{"formula": "cubic Co₃O₄", "experimental value": "density 6.11 g/cm³ (cubic, 298 K)", "xc": "r2SCAN+U", "density ρ [g cm⁻³]": 6.05}
{"formula": "CaSc4O6", "sg": "Cmcm", "xc": "r²SCAN", "density ρ [g cm⁻³]": 4.11, "E_hull (compound itself excluded from the hull) [meV/atom]": 50, "cohesion energy [eV per atom]": 6.67, "N(EF) [per eV per atom]": 0.32}
{"formula": "rhombohedral NbTiO₂", "sg": "R3̄m", "xc": "r2SCAN+U", "density ρ [g cm⁻³]": 6.04, "E_hull (compound itself excluded from the hull) [meV/atom]": 112, "N(EF) [per eV per atom]": 0.17}
{"formula": "tetragonal Re₃W₆Ti", "sg": "P4/mmm", "xc": "r²SCAN", "density ρ [g cm⁻³]": 18.30, "E_hull (compound itself excluded from the hull) [meV/atom]": 32, "cohesion energy [eV per atom]": 7.64, "N(EF) [per eV per atom]": 0.43}